Simulation summary

At the LAK on r2SCAN geometries level, the F-43m GaAs host with calcium incorporated at 1.56% of the gallium lattice positions (3.4×10²⁰ cm⁻³) (regularly spaced neutral dopants, constrained to the pristine r2SCAN cell, no SO coupling) (remark: the same calculation in HSE06 missed its lab check) shows a rise of the absorption edge (undoped host with as many holes in rigid bands) of 0.281 eV, an optical effective mass (undoped host with as many holes in rigid bands) of 0.410 m_e and a unscreened plasma energy (undoped host with as many holes in rigid bands) of 1.07 eV.